bare W(110), W atom (in F5W; bonded to 5 F, and to 2 W of the surface) of the adsorbed product of the step WF6 → WF5* + F*, coverage 0.88 per nm²; PBEsol ΔSCF on r²SCAN+rVV10 geometries (remark: its lab check passed, but had no case like this; the product may have lower forms; less sure for a transition metal in a compound); Fermi-referenced W 4f7/2 XPS binding energy calibrated to a single measured peak 32.70 eV; W 4f7/2 core-level shift with respect to the substrate line 1.31 eV